DFT results

crystal; space group; system; functional; result
K3Cd2F7; I4/mmm; on the lattice of K3Zn2F7; HSE06; calculated band gap 5.27 eV
tetragonal BaCu₂O₂; I4₁/amd; under biaxial strain of +1.5% in the (110) plane; HSE06; strain normal to the (110) plane -1.992 %
BaAg2As2; I4/mmm; +1.6% uniaxial strain along [001]; TPSS; "density of states within about 0.2 eV of the Fermi level 0.407 states/eV per atom; energy relative to the unstrained cell 0.817 meV/atom; uniaxial stress, positive in tension 0.704 GPa"
B2 PtTi; -; -; LDA; formation energy -0.82 eV per atom